Relaxed structures from a DFT study of Ir on Si's site at the perfect 60° dislocation in Si (Fd-3m)

They can include metastable forms and reference structures, such as a clean host or a free molecule. Learned potentials proposed many of the starting structures, and made any amorphous part.

The defect in the dipole's cell (IrSi575, charge +1), relaxed in r2SCAN:
576
Lattice="18.2425 -18.9558 -1.0481 21.6862 18.9558 0.6063 0 0 15.3992" pbc="T T T"
Si 23.822 -0.414 -0.157
Si 17.628 -2.76 -0.063
Si 25.958 0.423 -0.144
Si 19.812 -16.2 0.001
Si 15.443 -15.435 0.043
Si 22.099 -15.4 0.016
Si 20.046 -6.724 0.048
Si 15.476 -3.596 0.002
Si 22.105 -3.564 -0.03
Si 24.315 -2.747 -0.005
Si 15.622 -13.085 0.122
Si 22.269 -13.032 0.067
Si 17.831 -12.254 0.079
Si 24.545 -12.268 0.11
Si 17.884 -9.893 0.099
Si 24.593 -9.873 0.108
Si 20.096 -9.088 0.077
Si 13.496 -6.835 0.138
Si 26.844 -6.646 0.127
Si 15.64 -5.95 0.08
Si 22.258 -5.929 0.05
Si 11.299 -3.175 0.137
Si 13.533 -9.155 0.165
Si 26.85 -9.072 0.17
Si 29.095 -5.751 0.193
Si 29.095 -3.295 0.151
Si 11.333 -9.891 0.332
Si 10.894 -0.927 0.327
Si 31.537 -2.629 0.356
Si 9.128 -6.145 0.471
Si 38.791 -0.424 0.506
Si 32.237 -0.324 0.46
Si 34.501 0.395 0.521
Si 6.914 -6.792 0.595
Si 9.146 -3.859 0.585
Si 34.9 2.737 0.696
Si 4.995 -2.742 0.752
Si 30.77 3.814 0.876
Si 33.01 6.759 0.865
Si 5.435 -0.407 0.965
Si 7.71 0.315 1.036
Si 1.14 0.412 0.967
Si 30.795 6.102 0.984
Si 8.398 2.624 1.132
Si 28.599 9.857 1.123
Si 29.065 0.838 1.331
Si 10.843 3.294 1.343
Si 10.841 5.747 1.298
Si 26.473 6.742 1.267
Si 13.087 9.062 1.318
Si 26.415 9.078 1.27
Si 24.307 13.066 1.339
Si 28.629 3.093 1.36
Si 17.681 5.912 1.437
Si 24.307 5.922 1.392
Si 13.096 6.636 1.363
Si 19.894 6.707 1.433
Si 19.84 9.072 1.401
Si 15.345 9.862 1.376
Si 22.052 9.876 1.371
Si 22.1 12.237 1.392
Si 15.39 12.258 1.373
Si 17.665 13.021 1.411
Si 24.464 15.419 1.416
Si 15.628 2.728 1.499
Si 17.84 3.546 1.52
Si 24.48 3.574 1.488
Si 17.831 15.391 1.46
Si 20.117 16.188 1.471
Si 22.324 2.742 1.552
Si 13.978 -0.453 1.673
Si 20.535 -0.414 1.737
Si 16.118 0.391 1.666
Si 27.154 -0.32 1.825
Si 22.712 0.397 1.751
Si 18.739 -15.401 1.934
Si 18.754 -3.567 1.88
Si 14.377 -2.803 1.92
Si 20.941 -2.763 1.872
Si 16.497 -16.237 1.951
Si 18.921 -13.041 1.995
Si 21.161 -12.24 1.992
Si 21.215 -9.871 2.003
Si 16.792 -9.098 2.029
Si 23.454 -9.084 2.023
Si 16.735 -6.744 2.006
Si 23.416 -6.704 1.988
Si 18.921 -5.929 1.965
Si 25.651 -5.891 2.029
Si 12.363 -3.905 2.043
Si 25.537 -3.509 1.954
Si 27.778 -2.625 2.021
Si 14.569 -12.263 2.056
Si 14.607 -9.926 2.087
Si 27.974 -9.919 2.114
Si 30.229 -6.618 2.141
Si 12.435 -6.187 2.114
Si 32.52 -5.881 2.247
Si 10.235 -9.163 2.293
Si 32.641 -3.495 2.285
Si 34.988 -2.762 2.346
Si 31.213 0.682 2.318
Si 10.23 -6.864 2.359
Si 35.506 -0.431 2.439
Si 5.868 -5.965 2.54
Si 8.13 -2.948 2.543
Si 37.769 0.378 2.452
Si 5.944 -3.638 2.645
Si 31.745 2.929 2.749
Si 33.945 3.614 2.655
Si 10.848 -0.892 2.773
Si 34.049 5.942 2.764
Si 2.187 -0.395 2.894
Si 4.475 0.409 2.931
Si 8.57 -0.665 2.955
Si 4.947 2.747 2.991
Si 29.714 6.823 2.954
Si 29.697 9.125 3.024
Si 7.295 3.469 3.058
Si 7.418 5.86 3.092
Si 27.547 6.039 3.221
Si 9.708 6.601 3.199
Si 11.963 9.904 3.225
Si 25.323 9.907 3.189
Si 25.354 12.241 3.241
Si 12.152 2.628 3.323
Si 14.288 5.879 3.309
Si 16.524 6.691 3.348
Si 23.2 6.722 3.313
Si 16.484 9.072 3.311
Si 23.142 9.077 3.288
Si 18.723 9.859 3.325
Si 18.774 12.229 3.334
Si 21.015 13.029 3.326
Si 25.557 2.788 3.446
Si 14.402 3.497 3.389
Si 27.644 3.721 3.358
Si 21.013 5.913 3.364
Si 21.192 15.391 3.387
Si 23.435 16.222 3.365
Si 12.693 0.31 3.502
Si 18.998 2.748 3.47
Si 21.185 3.554 3.454
Si 17.221 -0.421 3.635
Si 19.386 0.4 3.633
Si 23.903 -0.397 3.708
Si 26.066 0.475 3.732
Si 15.486 -3.599 3.847
Si 22.105 -3.556 3.821
Si 17.635 -2.764 3.794
Si 24.322 -2.744 3.849
Si 19.806 -16.197 3.853
Si 15.456 -15.435 3.89
Si 22.092 -15.394 3.866
Si 22.266 -13.028 3.917
Si 17.834 -12.254 3.928
Si 17.885 -9.892 3.949
Si 20.098 -9.086 3.927
Si 20.047 -6.72 3.895
Si 15.64 -5.955 3.936
Si 22.262 -5.925 3.899
Si 11.223 -2.993 3.85
Si 15.623 -13.08 3.964
Si 24.541 -12.266 3.958
Si 24.59 -9.874 3.957
Si 13.541 -9.183 4.044
Si 26.847 -9.076 4.02
Si 13.511 -6.872 4.043
Si 26.838 -6.653 3.977
Si 29.091 -5.766 4.041
Si 29.08 -3.319 3.996
Si 11.334 -9.907 4.188
Si 31.511 -2.651 4.198
Si 32.093 -0.323 4.243
Si 9.139 -6.092 4.31
Si 34.421 0.4 4.337
Si 6.926 -6.755 4.437
Si 9.14 -3.795 4.411
Si 38.805 -0.43 4.367
Si 5.019 -2.744 4.615
Si 34.916 2.729 4.55
Si 30.797 3.779 4.747
Si 33.01 6.741 4.722
Si 1.131 0.415 4.815
Si 30.795 6.076 4.846
Si 5.534 -0.418 4.853
Si 7.879 0.294 4.972
Si 8.431 2.63 4.992
Si 28.601 9.893 4.968
Si 26.422 6.864 5.101
Si 26.394 9.172 5.111
Si 10.859 3.302 5.201
Si 10.848 5.751 5.152
Si 24.296 5.941 5.242
Si 13.1 6.638 5.215
Si 13.09 9.063 5.17
Si 15.347 9.86 5.229
Si 22.053 9.876 5.22
Si 22.101 12.239 5.242
Si 15.394 12.252 5.227
Si 24.313 13.059 5.189
Si 15.618 2.729 5.349
Si 28.72 2.959 5.296
Si 24.449 3.587 5.349
Si 17.678 5.91 5.288
Si 19.893 6.705 5.285
Si 19.84 9.072 5.251
Si 17.668 13.015 5.263
Si 17.837 15.382 5.313
Si 24.479 15.416 5.273
Si 20.119 16.184 5.322
Si 22.3 2.751 5.4
Si 17.837 3.542 5.375
Si 13.846 -0.497 5.498
Si 16.015 0.38 5.504
Si 20.544 -0.413 5.572
Si 22.708 0.407 5.575
Si 18.759 -3.569 5.734
Si 20.944 -2.761 5.725
Si 27.235 -0.329 5.709
Si 16.489 -16.235 5.809
Si 18.735 -15.404 5.79
Si 18.917 -13.043 5.848
Si 21.159 -12.241 5.845
Si 23.415 -6.705 5.839
Si 18.93 -5.928 5.817
Si 12.292 -3.734 5.806
Si 25.539 -3.51 5.807
Si 14.38 -2.805 5.759
Si 14.587 -12.276 5.912
Si 14.626 -9.949 5.948
Si 21.213 -9.872 5.855
Si 16.799 -9.095 5.881
Si 23.453 -9.085 5.874
Si 16.745 -6.739 5.858
Si 12.389 -6.059 5.931
Si 25.65 -5.893 5.882
Si 27.787 -2.644 5.874
Si 27.974 -9.916 5.965
Si 30.229 -6.615 5.993
Si 10.24 -9.141 6.133
Si 32.52 -5.876 6.095
Si 32.64 -3.486 6.132
Si 10.223 -6.839 6.199
Si 34.986 -2.76 6.191
Si 31.368 0.646 6.235
Si 35.467 -0.424 6.261
Si 37.749 0.38 6.289
Si 5.885 -5.95 6.396
Si 8.192 -2.944 6.418
Si 29.088 0.875 6.405
Si 5.988 -3.622 6.509
Si 33.99 3.623 6.517
Si 31.805 2.933 6.621
Si 34.067 5.949 6.62
Si 2.169 -0.397 6.727
Si 4.436 0.418 6.743
Si 4.944 2.75 6.832
Si 29.708 6.853 6.792
Si 8.772 -0.719 6.913
Si 7.295 3.483 6.898
Si 7.416 5.869 6.938
Si 29.701 9.152 6.863
Si 27.5 6.18 7.024
Si 9.707 6.607 7.048
Si 27.572 3.9 7.064
Si 23.143 9.087 7.142
Si 11.964 9.906 7.076
Si 25.322 9.927 7.063
Si 25.363 12.259 7.103
Si 12.155 2.599 7.183
Si 14.399 3.488 7.243
Si 14.286 5.872 7.162
Si 21.017 5.916 7.218
Si 16.522 6.687 7.201
Si 23.201 6.733 7.17
Si 16.483 9.068 7.162
Si 18.723 9.856 7.176
Si 18.774 12.225 7.186
Si 21.014 13.025 7.177
Si 21.186 15.386 7.237
Si 23.425 16.218 7.209
Si 19.006 2.75 7.325
Si 25.565 2.794 7.276
Si 21.195 3.556 7.319
Si 12.757 0.286 7.426
Si 17.224 -0.413 7.454
Si 23.824 -0.399 7.539
Si 19.403 0.402 7.47
Si 25.964 0.444 7.541
Si 17.629 -2.757 7.64
Si 19.812 -16.202 7.705
Si 22.099 -15.402 7.718
Si 20.048 -6.72 7.749
Si 15.477 -3.593 7.703
Si 22.107 -3.557 7.672
Si 24.317 -2.737 7.697
Si 15.454 -15.437 7.759
Si 15.625 -13.085 7.828
Si 22.269 -13.033 7.768
Si 17.833 -12.253 7.782
Si 24.544 -12.269 7.811
Si 17.885 -9.892 7.802
Si 24.592 -9.874 7.809
Si 20.097 -9.085 7.779
Si 13.5 -6.83 7.838
Si 26.843 -6.647 7.828
Si 15.643 -5.946 7.781
Si 22.261 -5.924 7.751
Si 11.301 -3.17 7.838
Si 13.539 -9.148 7.865
Si 26.849 -9.073 7.871
Si 29.096 -5.758 7.894
Si 29.095 -3.304 7.853
Si 11.34 -9.879 8.031
Si 10.895 -0.922 8.027
Si 31.535 -2.636 8.055
Si 9.132 -6.136 8.172
Si 38.792 -0.426 8.216
Si 32.214 -0.325 8.163
Si 34.489 0.392 8.22
Si 6.916 -6.775 8.293
Si 9.148 -3.852 8.286
Si 34.915 2.729 8.427
Si 4.996 -2.743 8.452
Si 30.788 3.844 8.565
Si 33.018 6.772 8.563
Si 5.436 -0.408 8.665
Si 7.71 0.315 8.735
Si 1.142 0.408 8.671
Si 30.804 6.129 8.683
Si 29.036 0.943 8.847
Si 8.398 2.624 8.831
Si 28.596 9.879 8.821
Si 28.619 3.198 8.971
Si 10.843 3.294 9.043
Si 10.842 5.747 8.998
Si 26.428 6.849 8.986
Si 13.089 9.061 9.019
Si 26.394 9.158 8.981
Si 24.308 13.064 9.045
Si 17.682 5.914 9.139
Si 24.3 5.94 9.094
Si 13.097 6.636 9.064
Si 19.895 6.709 9.137
Si 19.841 9.073 9.103
Si 15.346 9.861 9.078
Si 22.053 9.877 9.075
Si 22.1 12.237 9.093
Si 15.392 12.256 9.077
Si 17.667 13.019 9.113
Si 24.465 15.417 9.118
Si 15.629 2.73 9.202
Si 17.841 3.548 9.226
Si 24.497 3.593 9.209
Si 17.833 15.389 9.165
Si 20.119 16.186 9.173
Si 22.34 2.755 9.261
Si 13.979 -0.45 9.375
Si 20.554 -0.405 9.442
Si 16.119 0.393 9.369
Si 27.196 -0.277 9.488
Si 22.737 0.413 9.461
Si 18.741 -15.401 9.639
Si 18.76 -3.562 9.581
Si 14.379 -2.8 9.621
Si 20.947 -2.754 9.576
Si 16.501 -16.238 9.664
Si 18.922 -13.04 9.697
Si 21.162 -12.237 9.693
Si 21.218 -9.867 9.704
Si 16.79 -9.098 9.731
Si 23.457 -9.077 9.723
Si 16.737 -6.742 9.708
Si 23.422 -6.695 9.688
Si 18.923 -5.925 9.666
Si 25.657 -5.877 9.729
Si 12.367 -3.899 9.743
Si 25.551 -3.49 9.654
Si 27.791 -2.596 9.714
Si 14.562 -12.265 9.757
Si 14.605 -9.928 9.789
Si 27.974 -9.919 9.814
Si 30.229 -6.618 9.843
Si 12.44 -6.18 9.814
Si 32.519 -5.878 9.949
Si 10.242 -9.148 9.991
Si 32.636 -3.491 9.99
Si 34.983 -2.76 10.048
Si 31.151 0.729 9.973
Si 10.237 -6.852 10.06
Si 35.481 -0.426 10.148
Si 5.869 -5.962 10.245
Si 8.13 -2.947 10.245
Si 37.754 0.379 10.155
Si 5.944 -3.636 10.348
Si 33.905 3.612 10.363
Si 10.848 -0.891 10.473
Si 31.686 2.959 10.478
Si 34.042 5.938 10.463
Si 2.19 -0.398 10.597
Si 4.477 0.407 10.633
Si 29.717 6.866 10.645
Si 8.57 -0.664 10.656
Si 4.949 2.745 10.692
Si 29.705 9.158 10.719
Si 7.296 3.469 10.758
Si 7.418 5.859 10.793
Si 27.548 6.105 10.877
Si 9.708 6.602 10.899
Si 11.963 9.904 10.925
Si 25.319 9.922 10.922
Si 12.151 2.629 11.024
Si 27.766 3.821 11.018
Si 14.288 5.879 11.01
Si 23.202 6.724 11.024
Si 16.484 9.072 11.013
Si 23.143 9.079 10.994
Si 18.724 9.858 11.027
Si 18.776 12.227 11.036
Si 25.352 12.251 10.958
Si 21.017 13.027 11.029
Si 25.669 2.855 11.149
Si 14.401 3.497 11.089
Si 21.016 5.914 11.069
Si 16.525 6.691 11.05
Si 21.194 15.389 11.089
Si 23.437 16.219 11.069
Si 12.692 0.31 11.203
Si 19.008 2.749 11.172
Si 21.197 3.555 11.162
Si 17.227 -0.421 11.335
Si 19.394 0.401 11.334
Si 23.972 -0.36 11.408
Si 26.147 0.542 11.428
Si 15.486 -3.603 11.548
Si 22.124 -3.539 11.52
Si 17.635 -2.766 11.495
Si 24.343 -2.717 11.549
Si 19.811 -16.197 11.554
Si 15.438 -15.434 11.591
Si 22.095 -15.393 11.566
Si 22.267 -13.027 11.616
Si 17.832 -12.252 11.628
Si 17.887 -9.889 11.648
Si 20.1 -9.08 11.626
Si 20.055 -6.712 11.595
Si 15.635 -5.961 11.636
Si 22.27 -5.911 11.599
Si 11.222 -2.992 11.551
Si 15.62 -13.079 11.664
Si 24.542 -12.264 11.657
Si 24.592 -9.872 11.656
Si 13.524 -9.197 11.744
Si 26.848 -9.073 11.719
Si 13.505 -6.882 11.742
Si 26.84 -6.648 11.676
Si 29.089 -5.759 11.739
Si 29.082 -3.309 11.692
Si 11.316 -9.932 11.884
Si 31.497 -2.632 11.894
Si 32.013 -0.287 11.931
Si 9.139 -6.093 12.011
Si 34.368 0.413 12.033
Si 6.926 -6.757 12.141
Si 9.139 -3.796 12.112
Si 38.8 -0.43 12.064
Si 5.02 -2.745 12.319
Si 34.89 2.739 12.253
Si 30.524 3.729 12.434
Si 32.973 6.706 12.416
Si 1.128 0.416 12.513
Si 30.752 6.032 12.527
Si 5.536 -0.42 12.555
Si 7.88 0.294 12.673
Si 8.432 2.63 12.692
Si 28.603 9.891 12.672
Si 26.454 6.825 12.819
Si 26.407 9.141 12.826
Ir 28.575 2.661 12.879
Si 10.858 3.302 12.901
Si 10.848 5.751 12.852
Si 24.314 5.934 12.945
Si 13.1 6.639 12.915
Si 13.089 9.063 12.87
Si 15.346 9.861 12.928
Si 22.054 9.875 12.926
Si 22.102 12.237 12.946
Si 15.392 12.254 12.927
Si 24.314 13.06 12.904
Si 15.618 2.727 13.047
Si 24.495 3.583 13.048
Si 17.679 5.908 12.989
Si 19.894 6.704 12.988
Si 19.841 9.071 12.954
Si 17.667 13.016 12.963
Si 17.834 15.383 13.013
Si 24.48 15.416 12.98
Si 20.117 16.184 13.021
Si 22.339 2.755 13.096
Si 17.838 3.54 13.073
Si 13.845 -0.499 13.196
Si 16.014 0.378 13.201
Si 20.564 -0.41 13.267
Si 22.733 0.41 13.268
Si 18.763 -3.568 13.432
Si 20.949 -2.758 13.423
Si 27.283 -0.275 13.44
Si 16.487 -16.233 13.5
Si 18.733 -15.403 13.486
Si 18.917 -13.042 13.545
Si 21.159 -12.239 13.543
Si 23.42 -6.7 13.538
Si 18.931 -5.928 13.515
Si 12.29 -3.74 13.506
Si 25.555 -3.494 13.506
Si 14.377 -2.809 13.458
Si 14.58 -12.274 13.609
Si 14.623 -9.949 13.645
Si 21.215 -9.87 13.553
Si 16.796 -9.095 13.579
Si 23.455 -9.081 13.572
Si 16.746 -6.74 13.556
Si 12.385 -6.066 13.63
Si 25.656 -5.881 13.581
Si 27.802 -2.614 13.568
Si 27.974 -9.914 13.663
Si 30.228 -6.61 13.691
Si 10.233 -9.156 13.831
Si 32.517 -5.867 13.792
Si 32.634 -3.474 13.826
Si 10.22 -6.852 13.897
Si 34.981 -2.754 13.887
Si 35.45 -0.415 13.946
Si 37.739 0.383 13.981
Si 31.348 0.672 13.963
Si 5.886 -5.956 14.1
Si 8.191 -2.946 14.119
Si 5.988 -3.627 14.212
Si 33.93 3.636 14.2
Si 29.092 0.889 14.348
Si 31.715 2.968 14.272
Si 34.058 5.951 14.315
Si 2.169 -0.393 14.425
Si 4.437 0.419 14.442
Si 4.947 2.751 14.532
Si 29.705 6.829 14.484
Si 8.771 -0.721 14.614
Si 7.296 3.484 14.598
Si 7.417 5.87 14.637
Si 29.697 9.129 14.564
Si 27.711 3.686 14.71
Si 27.553 6.008 14.696
Si 9.708 6.608 14.747
Si 23.149 9.08 14.843
Si 11.963 9.91 14.774
Si 25.336 9.901 14.772
Si 25.369 12.241 14.81
Si 12.154 2.597 14.882
Si 14.398 3.486 14.941
Si 14.285 5.871 14.862
Si 21.023 5.912 14.917
Si 16.521 6.687 14.899
Si 23.21 6.725 14.868
Si 16.482 9.067 14.861
Si 18.72 9.856 14.876
Si 18.772 12.225 14.886
Si 21.012 13.025 14.877
Si 21.185 15.387 14.936
Si 23.422 16.223 14.91
Si 19.01 2.748 15.018
Si 25.604 2.772 14.983
Si 21.201 3.551 15.006
Si 17.224 -0.416 15.148
Si 12.755 0.283 15.124
Si 19.404 0.399 15.16
